DFT results

We ran r2SCAN+rVV10 on ZnBeTe2 [P-4m2] and found that its crystallographic density Dx is 5.41 g cm⁻³, its E_compound − E_competing phases is 18 meV atom⁻¹ and its cohesion energy is 3.11 eV per atom.

We ran DFT-r2SCAN on AgCs2F6 [I4/mmm] and found that its crystallographic density Dx is 4.36 g cm⁻³, its E_compound − E_competing phases is -33 meV atom⁻¹ and its cohesion energy is 3.07 eV per atom.

We ran DFT-r2SCAN on Rh3Ru2FeSc2B2 [Pbam] and found that its crystallographic density Dx is 8.65 g cm⁻³, its E_compound − E_competing phases is 21 meV atom⁻¹, its cohesion energy is 6.10 eV per atom and its DOS(EF) is 0.35 per eV per atom.

When Ni2W [Immm] is calculated with DFT-r2SCAN, the crystallographic density Dx is 13.77 g cm⁻³, the E_compound − E_competing phases is 24 meV atom⁻¹, the cohesion energy is 5.79 eV per atom and the DOS(EF) is 0.58 per eV per atom.

We ran DFT-r2SCAN on Fe5Ge2 [R-3m] and found that its crystallographic density Dx is 8.12 g cm⁻³, its E_compound − E_competing phases is 81 meV atom⁻¹, its cohesion energy is 4.43 eV per atom and its DOS(EF) is 0.47 per eV per atom.

When Na4Pt3O8 [R-3m] is calculated with DFT-r2SCAN, the crystallographic density Dx is 7.07 g cm⁻³, the E_compound − E_competing phases is 42 meV atom⁻¹ and the cohesion energy is 4.09 eV per atom.

We ran r2SCAN+rVV10 on Cd4TeSe2S [I-42m] and found that its crystallographic density Dx is 5.51 g cm⁻³, its E_compound − E_competing phases is 11 meV atom⁻¹ and its cohesion energy is 2.72 eV per atom.

We ran SCAN on Al4CO4 [Cmc21] and found that its crystallographic density Dx is 2.76 g cm⁻³.

When GaSm3O6 [Cmc21] is calculated with DFT-r2SCAN, the crystallographic density Dx is 7.19 g cm⁻³ and the E_compound − E_competing phases is -17 meV atom⁻¹.

When CuTa2S4 [P3m1] is calculated with r2SCAN+rVV10, the crystallographic density Dx is 7.47 g cm⁻³, the E_compound − E_competing phases is 30 meV atom⁻¹, the cohesion energy is 5.80 eV per atom and the DOS(EF) is 0.31 per eV per atom.

We ran DFT-r2SCAN on Sb2O3 [Fd-3m] and found that its crystallographic density Dx is 5.37 g cm⁻³, its E_compound − E_competing phases is -57 meV atom⁻¹ and its cohesion energy is 4.13 eV per atom. Measurements on it find a density of 5.5837 g/cm³ (senarmontite, cubic, 299 K, X-ray density). Measurements on Sb2O3 (phase not stated) find a cohesive energy of 4.0547 eV per atom (0 K).

When FeCo2Si [Fm-3m] is calculated with DFT-r2SCAN, the crystallographic density Dx is 7.63 g cm⁻³, the E_compound − E_competing phases is -43 meV atom⁻¹, the cohesion energy is 5.11 eV per atom and the DOS(EF) is 0.17 per eV per atom.

When NiDy3Si2 [Pnma] is calculated with DFT-r2SCAN, the crystallographic density Dx is 7.72 g cm⁻³, the E_compound − E_competing phases is -30 meV atom⁻¹ and the DOS(EF) is 0.41 per eV per atom.

When δ-SnAu is calculated with DFT-r2SCAN, the crystallographic density Dx is 11.39 g cm⁻³, the E_compound − E_competing phases is -33 meV atom⁻¹, the cohesion energy is 3.47 eV per atom and the DOS(EF) is 0.32 per eV per atom. In the lab, it shows a density of 11.74 g/cm³ (δ, NiAs type).

We ran r2SCAN+rVV10 on C6ON2S4F [Cmc21] and found that its crystallographic density Dx is 2.28 g cm⁻³, its E_compound − E_competing phases is 337 meV atom⁻¹, its cohesion energy is 5.12 eV per atom and its DOS(EF) is 0.22 per eV per atom.

We ran DFT-r2SCAN on Ga2Mn2LuC [P4/mmm] and found that its crystallographic density Dx is 8.24 g cm⁻³, its E_compound − E_competing phases is 37 meV atom⁻¹, its cohesion energy is 4.37 eV per atom and its DOS(EF) is 0.33 per eV per atom.

We ran DFT-r2SCAN on Ti4TaC4 [C2/m] and found that its crystallographic density Dx is 6.74 g cm⁻³, its E_compound − E_competing phases is 0 meV atom⁻¹, its cohesion energy is 7.30 eV per atom and its DOS(EF) is 0.31 per eV per atom.

When ilmenite-type TiZnO3 [R-3] is calculated with DFT-r2SCAN, the crystallographic density Dx is 5.20 g cm⁻³, the E_compound − E_competing phases is 9 meV atom⁻¹ and the cohesion energy is 5.59 eV per atom. As measured, it has a density of 5.16 g/cm³.

When AlGaFe [I4mm] is calculated with DFT-r2SCAN, the crystallographic density Dx is 6.54 g cm⁻³, the E_compound − E_competing phases is 69 meV atom⁻¹, the cohesion energy is 3.82 eV per atom and the DOS(EF) is 0.03 per eV per atom.

When InNbHfC [P-3m1] is calculated with DFT-r2SCAN, the crystallographic density Dx is 9.92 g cm⁻³, the E_compound − E_competing phases is 13 meV atom⁻¹, the cohesion energy is 6.37 eV per atom and the DOS(EF) is 0.26 per eV per atom.

When Li2VF6 [P42/mnm] is calculated with r2SCAN+U, the crystallographic density Dx is 3.19 g cm⁻³ and the E_compound − E_competing phases is -37 meV atom⁻¹.

When CsGe3As3 [Pnma] is calculated with r2SCAN+rVV10, the crystallographic density Dx is 5.02 g cm⁻³, the E_compound − E_competing phases is -17 meV atom⁻¹ and the cohesion energy is 3.44 eV per atom.

When anti-Ruddlesden–Popper Bi2Ca4O is calculated with r2SCAN+rVV10, the crystallographic density Dx is 5.40 g cm⁻³, the E_compound − E_competing phases is -65 meV atom⁻¹ and the cohesion energy is 4.16 eV per atom.

When SnTi2O6 [C2/m] is calculated with DFT-r2SCAN, the crystallographic density Dx is 4.99 g cm⁻³, the E_compound − E_competing phases is 77 meV atom⁻¹ and the cohesion energy is 6.06 eV per atom.